{"formula": "bond scission of adsorbed CH3C(CH2)CH3 that gives CH3C(CH)CH3* and H* on nickel (111)", "xc": "r2SCAN+rVV10//rev-vdW-DF2", "remark": "not checked against measurements", "ΔE of reaction with adsorbates at infinite separation [eV]": 0.01}
{"formula": "COH* → OH* + C* on Al/Ru-terminated RuAl(110)", "xc": "rev-vdW-DF2", "remark": "not checked against measurements", "ΔE of reaction with adsorbates at infinite separation [eV]": -0.46}
{"formula": "reaction Al(iPr-amd)I* → Al(iPr-amd)* + I* on Al-terminated Ni2Al3(10-11)", "case": "iPr-amd: N,N'-diisopropylacetamidinate", "xc": "RPBE//rev-vdW-DF2", "remark": "this method puts whole depositions too far uphill", "ΔE of reaction with adsorbates at infinite separation [eV]": -0.07}
{"formula": "reaction Ti(CH3)2Cp2* + H* → Ti(CH3)Cp2* + CH4* on N/Ti-terminated TiN(100)", "xc": "optB88-vdW//rev-vdW-DF2", "remark": "this method puts whole depositions too far uphill", "ΔE of reaction with adsorbates at infinite separation [eV]": -1.42}